crystal & symmetry & system & method & result \\
\hline
hexagonal In₂ZnIr & P6₃/mmc, no. 194 & - & DFT-r2SCAN & field gradient Vzz (Ir) 3.96 ×10²¹ V/m²; field gradient's asymmetry (Ir) 0.00; quadrupole coupling size (Ir) 78.2 MHz; highest NQR line (Ir) 39.1 MHz \\
antiperovskite Mn3SnN & Pm-3m & - & r²SCAN with spin–orbit coupling & magnetic anisotropy constant -1.00 MJ/m³ \\
trigonal CrLiCs₂I₆ & P3̄m1, no. 164 & - & r²SCAN with spin–orbit coupling & orbital moments (spins along [−0.19 −0.39 1], Cr) 0.058 μB; orbital moments (spins along [−0.19 −0.39 1], I) 0.012 μB; orbital moments (spins along a, I) 0.011 μB \\
tetragonal Cu₃Pt₁₂Fe & P4/mmm, no. 123 & - & r²SCAN with spin–orbit coupling & orbital moments (spins along c, Fe) 0.060 μB; orbital moments (spins along a, Fe) 0.054 μB \\
orthorhombic Cu₄Pt₅Mn & Pmma, no. 51 & - & DFT-r2SCAN & field gradient Vzz (Mn) -0.07 ×10²¹ V/m²; field gradient's asymmetry (Mn) 0.06; quadrupole coupling size (Mn) 0.594 MHz; highest NQR line (Mn) 0.178 MHz \\
hexagonal Co₃Nb₂Ge & P6₃/mmc, no. 194 & - & DFT-r2SCAN & spin wave stiffness 546 meV Å²; exchange stiffness 17 pJ/m \\
tetragonal In₂AuNb & P4/mmm, no. 123 & 197Au Mössbauer resonance & DFT-r2SCAN & quadrupole splitting (Au) 2.49 mm/s; field gradient Vzz (Au) 23.5 ×10²¹ V/m²; field gradient's asymmetry (Au) 0.00 \\
monoclinic KLaP₄O₁₂ (potassium lanthanum tetraphosphate) & P2₁, no. 4 & calculated at 300 K & DFT-r2SCAN & four phonon percent of heat carrying phonons scattering 11; tunnelling percent of conductivity 33 \\